Relaxed structures from a DFT study of Be at the coincidence interface of Cu(111) with Ru(0001)

They can include metastable forms and reference structures, such as a clean host or a free molecule. Learned potentials proposed many of the starting structures, and made any amorphous part.

A periodic cell (BeCu90Ru48), relaxed in r2SCAN with the first 25 atoms held:
139
Lattice="8.8487 2.1895 0 -6.3205 6.5684 0 0 0 23.3596" pbc="T T T"
Ru 1.865 1.82 19.224
Ru -0.64 2.51 19.224
Ru 6.286 2.876 19.211
Ru 3.736 3.631 19.201
Ru 1.248 4.398 19.211
Ru -1.245 5.075 19.206
Ru 5.706 5.415 19.201
Ru -3.764 5.81 19.211
Ru 3.176 6.228 19.201
Ru -6.305 6.564 19.224
Ru 0.625 6.946 19.206
Ru -1.931 7.631 19.206
Cu 0.414 1.442 21.442
Cu 3.009 1.428 21.478
Cu 5.542 1.465 21.459
Cu 1.751 3.516 21.503
Cu -0.872 3.696 21.478
Cu 6.797 3.752 21.503
Cu 0.398 5.747 21.459
Cu -4.779 5.815 21.503
Cu -2.171 5.871 21.459
Cu 1.633 7.959 21.478
Cu 4.341 3.645 21.597
Cu -3.459 3.742 21.597
Cu 2.886 5.696 21.597
Cu 1.684 0.736 0.182
Cu -2.117 2.923 0.226
Cu 0.397 2.896 0.182
Cu 2.965 2.901 0.227
Cu 5.525 2.894 0.238
Cu 8.019 2.89 0.182
Cu -3.392 5.143 0.238
Cu -0.874 5.102 0.196
Cu 1.647 5.055 0.239
Cu -2.091 7.302 0.196
Cu 0.423 7.255 0.196
Cu 2.933 7.268 0.227
Cu 4.21 5.093 0.283
Cu -0.843 2.166 2.271
Cu 1.68 2.18 2.271
Cu 4.224 2.179 2.283
Cu 6.762 2.161 2.277
Cu -2.114 4.369 2.284
Cu 0.401 4.355 2.279
Cu 2.942 4.36 2.301
Cu 5.486 4.358 2.3
Cu 1.687 6.544 2.284
Cu -5.889 6.557 2.272
Cu -3.366 6.576 2.278
Cu -0.84 6.554 2.268
Cu 4.217 6.562 2.301
Cu 5.491 1.442 4.34
Cu 2.959 1.454 4.348
Cu 1.682 3.635 4.349
Cu 6.757 3.625 4.347
Cu -4.621 5.835 4.347
Cu -2.097 5.829 4.34
Cu 0.425 5.822 4.342
Cu 1.7 8.01 4.349
Cu 0.43 1.446 4.35
Cu -3.362 3.633 4.353
Cu -0.841 3.632 4.351
Cu 4.219 3.636 4.352
Cu 2.959 5.827 4.354
Cu 1.71 0.728 6.424
Cu -2.092 2.887 6.412
Cu 0.422 2.91 6.425
Cu 2.948 2.916 6.411
Cu 5.487 2.905 6.4
Cu 8.028 2.895 6.424
Cu -3.352 5.09 6.4
Cu -0.832 5.112 6.42
Cu 1.7 5.101 6.403
Cu 4.227 5.095 6.419
Cu -2.075 7.28 6.417
Cu 0.425 7.275 6.419
Cu 2.981 7.295 6.412
Cu 4.192 2.168 8.434
Cu -2.061 4.333 8.441
Be -0.82 6.556 8.406
Cu 1.72 6.595 8.44
Cu 6.725 2.149 8.455
Cu -0.831 2.151 8.504
Cu 1.686 2.197 8.501
Cu 5.477 4.345 8.485
Cu 0.432 4.417 8.463
Cu 2.958 4.392 8.486
Cu -3.304 6.533 8.455
Cu 4.26 6.547 8.485
Cu -5.85 6.562 8.502
Cu 5.366 1.417 10.403
Cu -1.972 5.731 10.408
Cu 0.49 5.969 10.418
Cu 2.907 1.326 10.529
Cu -0.689 3.64 10.541
Cu 1.644 8.137 10.535
Cu 0.442 1.447 10.593
Cu -3.287 3.594 10.573
Cu 4.158 3.606 10.569
Cu 6.686 3.646 10.557
Cu 1.743 3.692 10.558
Cu -4.573 5.759 10.556
Cu 2.985 5.902 10.575
Ru 1.471 0.364 12.811
Ru 3.393 2.191 12.825
Ru 0.82 2.88 12.811
Ru 7.819 3.245 12.811
Ru -1.72 3.629 12.826
Ru 5.293 4.002 12.826
Ru 2.738 4.689 12.827
Ru 0.185 5.407 12.823
Ru -2.346 6.214 12.822
Ru 4.608 6.554 12.827
Ru 2.113 7.235 12.825
Ru -0.379 8.002 12.823
Ru 1.894 1.806 14.937
Ru -0.641 2.529 14.938
Ru 6.317 2.897 14.933
Ru 1.261 4.354 14.935
Ru -1.277 5.085 14.914
Ru -3.799 5.815 14.936
Ru 0.632 6.903 14.915
Ru -1.897 7.647 14.912
Ru 2.527 8.73 14.939
Ru 3.79 3.634 14.956
Ru 5.676 5.448 14.957
Ru 3.162 6.175 14.96
Ru 3.365 2.166 17.097
Ru 0.834 2.903 17.096
Ru 7.787 3.257 17.097
Ru -1.688 3.628 17.097
Ru 5.258 3.984 17.116
Ru 2.727 4.73 17.115
Ru 0.2 5.459 17.074
Ru -2.315 6.185 17.076
Ru 4.639 6.549 17.117
Ru -4.845 6.913 17.098
Ru 2.099 7.279 17.097
Ru -0.429 7.999 17.076

A periodic cell (BeCu91Ru48), relaxed in r2SCAN with the first 25 atoms held:
140
Lattice="8.8487 2.1895 0 -6.3205 6.5684 0 0 0 23.3596" pbc="T T T"
Ru 1.865 1.82 19.224
Ru -0.64 2.51 19.224
Ru 6.286 2.876 19.211
Ru 3.736 3.631 19.201
Ru 1.248 4.398 19.211
Ru -1.245 5.075 19.206
Ru 5.706 5.415 19.201
Ru -3.764 5.81 19.211
Ru 3.176 6.228 19.201
Ru -6.305 6.564 19.224
Ru 0.625 6.946 19.206
Ru -1.931 7.631 19.206
Cu 0.414 1.442 21.442
Cu 3.009 1.428 21.478
Cu 5.542 1.465 21.459
Cu 1.751 3.516 21.503
Cu -0.872 3.696 21.478
Cu 6.797 3.752 21.503
Cu 0.398 5.747 21.459
Cu -4.779 5.815 21.503
Cu -2.171 5.871 21.459
Cu 1.633 7.959 21.478
Cu 4.341 3.645 21.597
Cu -3.459 3.742 21.597
Cu 2.886 5.696 21.597
Cu 1.682 0.731 0.175
Cu -2.121 2.919 0.22
Cu 0.393 2.891 0.175
Cu 2.963 2.895 0.219
Cu 5.524 2.889 0.231
Cu 8.016 2.885 0.176
Cu 1.643 5.048 0.233
Cu -3.395 5.138 0.231
Cu -0.878 5.097 0.19
Cu 0.421 7.25 0.191
Cu -2.092 7.297 0.19
Cu 2.929 7.262 0.22
Cu 4.207 5.087 0.275
Cu -0.852 2.156 2.259
Cu 1.672 2.173 2.254
Cu 4.22 2.169 2.268
Cu 6.757 2.15 2.267
Cu 0.393 4.346 2.267
Cu 2.937 4.349 2.289
Cu 5.481 4.347 2.288
Cu -2.122 4.36 2.273
Cu -5.894 6.548 2.258
Cu -0.846 6.543 2.26
Cu 1.682 6.533 2.274
Cu 4.209 6.549 2.285
Cu -3.371 6.566 2.264
Cu 0.417 1.437 4.327
Cu 2.943 1.442 4.313
Cu 5.481 1.429 4.323
Cu -3.372 3.613 4.334
Cu -0.854 3.618 4.333
Cu 1.669 3.627 4.329
Cu 4.213 3.617 4.335
Cu 6.745 3.607 4.336
Cu -4.628 5.809 4.319
Cu -2.106 5.812 4.328
Cu 0.418 5.809 4.33
Cu 2.948 5.806 4.339
Cu 1.697 7.998 4.329
Cu 1.69 0.679 6.358
Cu -2.101 2.865 6.39
Cu 0.409 2.909 6.404
Cu 2.931 2.903 6.369
Cu 5.47 2.877 6.401
Cu 8.018 2.882 6.406
Cu -3.352 5.056 6.383
Cu -0.827 5.081 6.402
Cu 1.681 5.089 6.406
Cu 4.219 5.069 6.394
Cu -2.123 7.279 6.37
Cu 0.43 7.279 6.378
Cu 2.972 7.261 6.39
Cu 1.665 2.087 8.365
Cu -2.041 4.296 8.43
Cu -3.359 6.465 8.431
Cu -0.876 6.596 8.393
Cu 1.701 6.594 8.437
Cu -0.812 2.139 8.479
Cu 4.116 2.194 8.451
Cu 6.725 2.176 8.465
Cu 5.493 4.341 8.456
Cu 2.951 4.378 8.45
Cu -5.87 6.515 8.461
Cu 4.246 6.504 8.464
Cu 0.492 4.406 8.574
Cu 2.127 3.104 10.429
Cu 5.303 1.755 10.473
Cu -0.608 3.569 10.55
Cu -1.896 5.63 10.458
Cu -4.654 5.689 10.546
Cu 2.881 5.916 10.531
Cu 0.329 6.393 10.479
Cu 1.677 8.257 10.543
Cu 3.053 0.998 10.588
Cu 0.509 1.394 10.562
Cu -3.249 3.673 10.557
Cu 6.751 3.763 10.558
Cu 4.257 3.884 10.558
Be 1.182 4.668 11.171
Ru -1.019 1.064 12.813
Ru 3.404 2.191 12.798
Ru 0.828 2.891 12.773
Ru -1.722 3.636 12.828
Ru 5.305 4.002 12.841
Ru 2.774 4.693 12.824
Ru -2.353 6.214 12.841
Ru 4.608 6.548 12.826
Ru -4.851 6.931 12.807
Ru 2.107 7.245 12.819
Ru -0.381 8.001 12.843
Ru 0.129 5.478 12.886
Ru 1.898 1.812 14.925
Ru -0.636 2.533 14.931
Ru 6.326 2.898 14.939
Ru 1.264 4.352 14.936
Ru -3.803 5.815 14.934
Ru -1.898 7.649 14.925
Ru 2.531 8.732 14.939
Ru 3.794 3.628 14.967
Ru -1.288 5.077 14.958
Ru 5.679 5.448 14.96
Ru 3.161 6.176 14.952
Ru 0.642 6.912 14.953
Ru 3.363 2.166 17.098
Ru 0.835 2.902 17.097
Ru 7.792 3.26 17.099
Ru -1.686 3.622 17.105
Ru 5.26 3.983 17.116
Ru 2.729 4.731 17.116
Ru 0.203 5.457 17.082
Ru -2.319 6.186 17.083
Ru 4.639 6.549 17.117
Ru -4.843 6.916 17.097
Ru 2.105 7.282 17.107
Ru -0.429 8.003 17.082

A periodic cell (BeCu90Ru48), relaxed in r2SCAN with the first 25 atoms held:
139
Lattice="8.8487 2.1895 0 -6.3205 6.5684 0 0 0 23.3596" pbc="T T T"
Ru 1.865 1.82 19.224
Ru -0.64 2.51 19.224
Ru 6.286 2.876 19.211
Ru 3.736 3.631 19.201
Ru 1.248 4.398 19.211
Ru -1.245 5.075 19.206
Ru 5.706 5.415 19.201
Ru -3.764 5.81 19.211
Ru 3.176 6.228 19.201
Ru -6.305 6.564 19.224
Ru 0.625 6.946 19.206
Ru -1.931 7.631 19.206
Cu 0.414 1.442 21.442
Cu 3.009 1.428 21.478
Cu 5.542 1.465 21.459
Cu 1.751 3.516 21.503
Cu -0.872 3.696 21.478
Cu 6.797 3.752 21.503
Cu 0.398 5.747 21.459
Cu -4.779 5.815 21.503
Cu -2.171 5.871 21.459
Cu 1.633 7.959 21.478
Cu 4.341 3.645 21.597
Cu -3.459 3.742 21.597
Cu 2.886 5.696 21.597
Cu 1.688 0.721 0.183
Cu -2.114 2.908 0.228
Cu 0.4 2.881 0.182
Cu 2.968 2.886 0.227
Cu 5.528 2.88 0.238
Cu 8.023 2.875 0.182
Cu 1.651 5.04 0.238
Cu -3.388 5.128 0.241
Cu -0.871 5.087 0.197
Cu 0.427 7.241 0.196
Cu -2.087 7.288 0.197
Cu 2.937 7.253 0.227
Cu 4.214 5.079 0.286
Cu -0.838 2.135 2.272
Cu 6.767 2.134 2.279
Cu 1.685 2.152 2.274
Cu 4.229 2.152 2.285
Cu -2.107 4.34 2.287
Cu 0.407 4.326 2.277
Cu 2.948 4.332 2.303
Cu 5.492 4.331 2.306
Cu -5.88 6.527 2.274
Cu -3.359 6.549 2.282
Cu -0.834 6.526 2.27
Cu 1.694 6.515 2.284
Cu 4.224 6.534 2.307
Cu 5.497 1.404 4.34
Cu -0.832 3.582 4.347
Cu -2.089 5.786 4.343
Cu 0.435 5.78 4.338
Cu 1.713 7.97 4.346
Cu 0.439 1.399 4.352
Cu 2.964 1.414 4.351
Cu -3.351 3.592 4.364
Cu 1.691 3.594 4.351
Cu 4.227 3.595 4.359
Cu 6.765 3.584 4.358
Cu -4.608 5.792 4.356
Cu 2.969 5.786 4.356
Cu 1.721 0.666 6.435
Cu -2.081 2.839 6.433
Cu 0.439 2.839 6.423
Cu 8.037 2.84 6.433
Cu 2.959 2.864 6.42
Cu 5.495 2.851 6.413
Cu -3.328 5.039 6.426
Cu -0.818 5.027 6.396
Cu 1.71 5.049 6.405
Cu 4.239 5.045 6.425
Cu -2.083 7.234 6.404
Cu 0.45 7.231 6.396
Cu 2.998 7.241 6.415
Cu -0.819 6.458 8.432
Cu 1.751 6.529 8.442
Cu -0.82 2.086 8.515
Cu 1.709 2.111 8.515
Cu 4.203 2.119 8.463
Cu 6.735 2.104 8.474
Cu -2.051 4.28 8.515
Cu 0.478 4.295 8.453
Cu 2.981 4.33 8.493
Cu 5.49 4.294 8.494
Cu -5.841 6.495 8.519
Cu -3.306 6.461 8.504
Cu 4.275 6.489 8.495
Cu 0.524 5.836 10.427
Cu -0.681 3.6 10.544
Be -1.957 5.582 10.485
Cu -0.987 7.808 10.47
Cu 1.63 8.055 10.529
Cu 2.924 1.24 10.558
Cu 0.441 1.383 10.601
Cu -3.256 3.548 10.591
Cu 4.189 3.526 10.576
Cu 1.782 3.602 10.562
Cu 6.68 3.563 10.564
Cu -4.531 5.7 10.584
Cu 3.016 5.847 10.576
Ru -2.353 6.235 12.71
Ru 1.468 0.37 12.819
Ru 3.385 2.201 12.826
Ru 0.816 2.888 12.812
Ru 7.82 3.254 12.816
Ru -1.722 3.643 12.822
Ru 5.29 4.012 12.831
Ru 2.73 4.693 12.83
Ru 0.184 5.429 12.833
Ru 4.607 6.548 12.834
Ru 2.118 7.242 12.833
Ru -0.37 8.024 12.84
Ru 1.894 1.81 14.938
Ru -0.646 2.537 14.938
Ru 6.316 2.906 14.941
Ru 1.257 4.362 14.931
Ru -1.286 5.096 14.905
Ru -3.794 5.821 14.933
Ru 0.629 6.911 14.917
Ru -1.899 7.648 14.909
Ru 2.528 8.737 14.939
Ru 3.788 3.639 14.956
Ru 5.676 5.457 14.966
Ru 3.162 6.179 14.96
Ru 3.364 2.169 17.096
Ru 0.833 2.907 17.094
Ru 7.788 3.26 17.098
Ru -1.687 3.633 17.097
Ru 5.257 3.987 17.118
Ru 2.726 4.732 17.113
Ru 0.197 5.462 17.074
Ru -2.314 6.188 17.07
Ru 4.639 6.554 17.117
Ru -4.844 6.916 17.098
Ru 2.099 7.283 17.098
Ru -0.431 8.002 17.077

A slab (BeCu90Ru48), relaxed in r2SCAN with the first 25 atoms held:
139
Lattice="8.8487 2.1895 0 -6.3205 6.5684 0 0 0 34.05" pbc="T T F"
Ru 1.866 1.82 12.896
Ru -0.639 2.51 12.896
Ru 6.286 2.876 12.884
Ru 3.737 3.631 12.874
Ru 1.248 4.398 12.884
Ru -1.245 5.075 12.879
Ru 5.706 5.415 12.874
Ru -3.764 5.81 12.884
Ru 3.176 6.228 12.874
Ru -6.305 6.564 12.896
Ru 0.625 6.947 12.879
Ru -1.93 7.631 12.879
Cu 0.414 1.442 15.114
Cu 5.542 1.466 15.132
Cu 0.399 5.747 15.132
Cu -2.17 5.871 15.132
Cu 3.009 1.429 15.15
Cu 1.751 3.516 15.176
Cu -0.872 3.696 15.15
Cu 6.798 3.752 15.176
Cu -4.779 5.815 15.176
Cu 1.633 7.959 15.15
Cu 4.342 3.646 15.269
Cu -3.458 3.742 15.269
Cu 2.887 5.697 15.269
Ru 3.356 2.174 6.508
Ru 0.827 2.9 6.508
Ru 7.785 3.263 6.508
Ru -1.699 3.627 6.508
Ru 5.254 3.995 6.511
Ru 2.727 4.726 6.511
Ru 0.198 5.454 6.505
Ru -2.33 6.185 6.505
Ru 4.625 6.549 6.51
Ru -4.856 6.917 6.508
Ru 2.098 7.281 6.507
Ru -0.433 8.009 6.505
Ru 1.884 1.807 8.613
Ru -0.643 2.535 8.613
Ru 6.309 2.902 8.607
Ru 3.78 3.632 8.605
Ru 1.255 4.361 8.606
Ru -1.275 5.088 8.599
Ru 5.677 5.453 8.605
Ru -3.803 5.819 8.606
Ru 3.152 6.186 8.604
Ru 0.624 6.916 8.599
Ru -1.909 7.646 8.599
Ru 2.519 8.74 8.612
Ru 3.361 2.171 10.775
Ru 0.833 2.907 10.781
Ru 7.785 3.262 10.781
Ru -1.691 3.63 10.776
Ru 5.255 3.989 10.788
Ru 2.728 4.734 10.787
Ru 0.201 5.462 10.753
Ru -2.319 6.185 10.753
Ru 4.636 6.55 10.787
Ru -4.848 6.915 10.78
Ru 2.1 7.283 10.775
Ru -0.432 8.005 10.754
Cu 1.682 0.729 17.213
Cu 0.393 2.89 17.214
Cu 8.016 2.884 17.212
Cu -0.878 5.095 17.23
Cu 0.42 7.249 17.229
Cu -2.094 7.295 17.228
Cu -2.122 2.916 17.258
Cu 2.961 2.894 17.257
Cu 5.521 2.888 17.268
Cu 1.643 5.048 17.27
Cu -3.396 5.135 17.271
Cu 4.205 5.087 17.314
Cu 2.929 7.26 17.258
Cu -0.853 2.155 19.3
Cu 1.671 2.171 19.3
Cu 4.214 2.169 19.312
Cu 6.751 2.15 19.307
Cu 0.393 4.344 19.311
Cu 5.476 4.348 19.33
Cu -2.124 4.358 19.317
Cu 2.932 4.351 19.333
Cu -5.898 6.546 19.299
Cu -0.851 6.541 19.304
Cu 1.676 6.532 19.316
Cu -3.376 6.563 19.31
Cu 4.204 6.55 19.333
Cu 0.411 1.431 21.374
Cu 2.938 1.431 21.372
Cu 5.469 1.425 21.369
Cu -3.385 3.616 21.384
Cu -0.858 3.612 21.379
Cu 1.665 3.616 21.383
Cu 4.202 3.616 21.381
Cu 6.734 3.611 21.374
Cu -4.643 5.811 21.378
Cu -2.116 5.805 21.379
Cu 0.407 5.801 21.379
Cu 2.933 5.804 21.39
Cu 1.682 7.994 21.372
Cu 1.671 0.699 23.438
Cu -2.127 2.882 23.436
Cu 2.938 2.881 23.435
Cu 5.465 2.884 23.437
Cu 7.996 2.889 23.436
Cu -3.382 5.075 23.441
Cu 4.193 5.074 23.444
Cu -2.118 7.26 23.435
Cu 0.41 7.268 23.43
Cu 2.936 7.263 23.442
Cu 0.405 2.904 23.465
Cu -0.841 5.063 23.462
Cu 1.652 5.064 23.467
Cu 4.195 2.146 25.488
Cu 6.729 2.149 25.487
Cu -0.846 2.173 25.485
Cu 1.651 2.172 25.486
Cu -2.094 4.341 25.486
Be 0.404 4.339 25.485
Cu 2.903 4.338 25.488
Cu 5.459 4.34 25.491
Cu -5.917 6.527 25.492
Cu -3.388 6.531 25.491
Cu -0.845 6.503 25.482
Cu 1.657 6.502 25.486
Cu 4.2 6.527 25.494
Cu 0.402 1.413 27.529
Cu 2.928 1.422 27.523
Cu 5.462 1.412 27.519
Cu -3.38 3.606 27.525
Cu -0.837 3.618 27.485
Cu 1.645 3.618 27.486
Cu 4.193 3.606 27.521
Cu 6.727 3.607 27.521
Cu -4.652 5.795 27.534
Cu -2.125 5.798 27.527
Cu 0.404 5.767 27.482
Cu 2.936 5.795 27.529
Cu 1.666 7.977 27.523

A slab (BeCu90Ru48), relaxed in r2SCAN with the first 25 atoms held:
139
Lattice="8.8487 2.1895 0 -6.3205 6.5684 0 0 0 34.05" pbc="T T F"
Ru 1.866 1.82 12.896
Ru -0.639 2.51 12.896
Ru 6.286 2.876 12.884
Ru 3.737 3.631 12.874
Ru 1.248 4.398 12.884
Ru -1.245 5.075 12.879
Ru 5.706 5.415 12.874
Ru -3.764 5.81 12.884
Ru 3.176 6.228 12.874
Ru -6.305 6.564 12.896
Ru 0.625 6.947 12.879
Ru -1.93 7.631 12.879
Cu 0.414 1.442 15.114
Cu 5.542 1.466 15.132
Cu 0.399 5.747 15.132
Cu -2.17 5.871 15.132
Cu 3.009 1.429 15.15
Cu 1.751 3.516 15.176
Cu -0.872 3.696 15.15
Cu 6.798 3.752 15.176
Cu -4.779 5.815 15.176
Cu 1.633 7.959 15.15
Cu 4.342 3.646 15.269
Cu -3.458 3.742 15.269
Cu 2.887 5.697 15.269
Ru 3.357 2.174 6.508
Ru 0.828 2.9 6.508
Ru 7.785 3.263 6.508
Ru -1.698 3.627 6.508
Ru 5.255 3.995 6.511
Ru 2.727 4.726 6.511
Ru 0.199 5.454 6.505
Ru -2.329 6.185 6.505
Ru 4.625 6.549 6.51
Ru -4.856 6.918 6.508
Ru 2.099 7.281 6.507
Ru -0.432 8.01 6.505
Ru 1.885 1.808 8.613
Ru -0.642 2.535 8.613
Ru 6.309 2.902 8.607
Ru 3.781 3.633 8.605
Ru 1.255 4.361 8.606
Ru -1.274 5.088 8.599
Ru 5.677 5.453 8.605
Ru -3.803 5.819 8.606
Ru 3.152 6.186 8.604
Ru 0.624 6.917 8.599
Ru -1.908 7.646 8.599
Ru 2.519 8.741 8.612
Ru 3.361 2.171 10.775
Ru 0.833 2.907 10.78
Ru 7.785 3.262 10.781
Ru -1.691 3.63 10.775
Ru 5.255 3.989 10.788
Ru 2.728 4.734 10.787
Ru 0.201 5.462 10.753
Ru -2.318 6.185 10.753
Ru 4.636 6.55 10.787
Ru -4.848 6.915 10.78
Ru 2.1 7.283 10.775
Ru -0.432 8.005 10.753
Cu 1.681 0.728 17.213
Cu 0.392 2.889 17.213
Cu 8.015 2.882 17.212
Cu -0.878 5.095 17.229
Cu 0.419 7.248 17.229
Cu -2.094 7.295 17.229
Cu -2.123 2.915 17.258
Cu 2.961 2.893 17.258
Cu 5.52 2.886 17.27
Cu 1.643 5.047 17.27
Cu -3.396 5.135 17.271
Cu 4.205 5.086 17.314
Cu 2.928 7.259 17.257
Cu 6.75 2.149 19.309
Cu -0.855 2.153 19.299
Cu 1.669 2.169 19.299
Cu 4.213 2.167 19.315
Cu 0.392 4.343 19.309
Cu 2.932 4.348 19.332
Cu 5.474 4.346 19.332
Cu -2.125 4.356 19.316
Cu -5.9 6.543 19.298
Cu -0.852 6.541 19.304
Cu 1.676 6.53 19.315
Cu 4.204 6.548 19.332
Cu -3.378 6.563 19.309
Cu 0.407 1.424 21.368
Cu 2.936 1.43 21.374
Cu 5.468 1.424 21.374
Cu -3.384 3.612 21.386
Cu -0.862 3.609 21.375
Cu 1.665 3.612 21.379
Cu 4.2 3.612 21.386
Cu 6.731 3.609 21.378
Cu -4.645 5.808 21.376
Cu -2.12 5.806 21.374
Cu 0.406 5.801 21.376
Cu 2.936 5.802 21.386
Cu 1.678 7.991 21.374
Cu 1.669 0.695 23.434
Cu -2.125 2.878 23.445
Cu 0.401 2.88 23.441
Cu 2.933 2.881 23.445
Cu 5.462 2.88 23.446
Cu 7.99 2.881 23.441
Cu -3.386 5.071 23.438
Cu -0.859 5.071 23.441
Cu 1.668 5.069 23.444
Cu 4.197 5.069 23.449
Cu -2.122 7.262 23.439
Cu 0.406 7.261 23.44
Cu 2.933 7.26 23.439
Cu -0.861 2.14 25.502
Cu 1.666 2.15 25.495
Cu 4.194 2.142 25.504
Cu 6.726 2.145 25.503
Cu -2.123 4.33 25.495
Cu 0.401 4.334 25.502
Cu 2.932 4.337 25.505
Cu 5.456 4.335 25.506
Cu -5.908 6.518 25.497
Cu -3.401 6.518 25.496
Cu -0.866 6.524 25.5
Cu 1.662 6.522 25.495
Cu 4.194 6.537 25.5
Be -4.656 5.79 27.37
Cu 0.424 1.376 27.533
Cu 2.908 1.376 27.532
Cu 5.46 1.408 27.539
Cu -3.41 3.636 27.535
Cu -0.863 3.596 27.539
Cu 1.669 3.603 27.539
Cu 4.19 3.6 27.542
Cu 6.723 3.604 27.541
Cu -2.17 5.788 27.532
Cu 0.396 5.792 27.538
Cu 2.948 5.828 27.534
Cu 1.706 7.979 27.533

A slab (BeCu91Ru48), relaxed in r2SCAN with the first 25 atoms held:
140
Lattice="8.8487 2.1895 0 -6.3205 6.5684 0 0 0 34.05" pbc="T T F"
Ru 1.866 1.82 12.896
Ru -0.639 2.51 12.896
Ru 6.286 2.876 12.884
Ru 3.737 3.631 12.874
Ru 1.248 4.398 12.884
Ru -1.245 5.075 12.879
Ru 5.706 5.415 12.874
Ru -3.764 5.81 12.884
Ru 3.176 6.228 12.874
Ru -6.305 6.564 12.896
Ru 0.625 6.947 12.879
Ru -1.93 7.631 12.879
Cu 0.414 1.442 15.114
Cu 5.542 1.466 15.132
Cu 0.399 5.747 15.132
Cu -2.17 5.871 15.132
Cu 3.009 1.429 15.15
Cu 1.751 3.516 15.176
Cu -0.872 3.696 15.15
Cu 6.798 3.752 15.176
Cu -4.779 5.815 15.176
Cu 1.633 7.959 15.15
Cu 4.342 3.646 15.269
Cu -3.458 3.742 15.269
Cu 2.887 5.697 15.269
Be 2.52 8.737 4.91
Ru 3.361 2.171 6.509
Ru 0.829 2.903 6.507
Ru 7.743 3.308 6.475
Ru -1.703 3.626 6.508
Ru 5.256 3.999 6.511
Ru 2.724 4.724 6.512
Ru 0.202 5.45 6.505
Ru -2.327 6.189 6.506
Ru 4.627 6.547 6.509
Ru -4.795 6.932 6.474
Ru 2.08 7.218 6.476
Ru -0.435 8.009 6.504
Ru 1.886 1.813 8.623
Ru -0.641 2.538 8.625
Ru 6.305 2.9 8.617
Ru 3.78 3.632 8.608
Ru 1.256 4.362 8.602
Ru -1.275 5.087 8.601
Ru 5.678 5.453 8.6
Ru -3.8 5.815 8.616
Ru 3.156 6.183 8.617
Ru 0.621 6.916 8.609
Ru -1.909 7.646 8.595
Ru 2.52 8.74 8.584
Ru 3.363 2.171 10.776
Ru 0.833 2.906 10.783
Ru 7.786 3.26 10.774
Ru -1.693 3.631 10.776
Ru 5.254 3.991 10.788
Ru 2.727 4.733 10.788
Ru 0.201 5.461 10.753
Ru -2.317 6.186 10.753
Ru 4.636 6.55 10.79
Ru -4.85 6.915 10.773
Ru 2.101 7.286 10.768
Ru -0.432 8.005 10.756
Cu 1.681 0.729 17.213
Cu 0.393 2.889 17.213
Cu 8.015 2.883 17.212
Cu -0.878 5.095 17.23
Cu 0.42 7.248 17.229
Cu -2.094 7.295 17.229
Cu -2.122 2.916 17.258
Cu 2.961 2.893 17.258
Cu 5.521 2.887 17.27
Cu 1.644 5.047 17.269
Cu -3.395 5.135 17.271
Cu 4.206 5.086 17.315
Cu 2.929 7.26 17.257
Cu 6.75 2.149 19.31
Cu -0.855 2.153 19.299
Cu 1.669 2.169 19.299
Cu 4.213 2.167 19.315
Cu 0.392 4.344 19.309
Cu 2.933 4.349 19.332
Cu 5.475 4.347 19.333
Cu -2.125 4.357 19.316
Cu -5.9 6.543 19.299
Cu -0.853 6.541 19.304
Cu 1.676 6.531 19.315
Cu 4.205 6.549 19.333
Cu -3.378 6.563 19.31
Cu 0.408 1.426 21.369
Cu 2.935 1.433 21.376
Cu 5.468 1.426 21.375
Cu -3.384 3.616 21.387
Cu -0.861 3.611 21.375
Cu 1.666 3.615 21.379
Cu 4.2 3.616 21.386
Cu 6.732 3.61 21.379
Cu -4.645 5.811 21.38
Cu -2.121 5.808 21.375
Cu 0.406 5.803 21.375
Cu 2.937 5.805 21.387
Cu 1.679 7.992 21.375
Cu 1.669 0.697 23.44
Cu -2.123 2.882 23.444
Cu 0.403 2.883 23.44
Cu 2.932 2.885 23.444
Cu 5.463 2.883 23.443
Cu 7.992 2.883 23.441
Cu -3.387 5.075 23.444
Cu -0.86 5.073 23.439
Cu 1.667 5.073 23.443
Cu 4.197 5.074 23.448
Cu -2.123 7.264 23.439
Cu 0.406 7.263 23.439
Cu 2.935 7.264 23.445
Cu -0.862 2.146 25.5
Cu 1.666 2.147 25.499
Cu 4.194 2.147 25.499
Cu 6.724 2.146 25.498
Cu -2.126 4.336 25.5
Cu 0.401 4.335 25.498
Cu 2.93 4.336 25.502
Cu 5.459 4.335 25.502
Cu -5.917 6.526 25.5
Cu -3.39 6.526 25.498
Cu -0.862 6.525 25.497
Cu 1.667 6.526 25.5
Cu 4.195 6.526 25.502
Cu 0.402 1.414 27.542
Cu 2.93 1.414 27.541
Cu 5.459 1.414 27.54
Cu -3.389 3.603 27.543
Cu -0.862 3.603 27.541
Cu 1.666 3.603 27.542
Cu 4.195 3.603 27.543
Cu 6.723 3.603 27.543
Cu -4.654 5.793 27.542
Cu -2.125 5.793 27.54
Cu 0.402 5.793 27.54
Cu 2.93 5.793 27.543
Cu 1.667 7.982 27.541
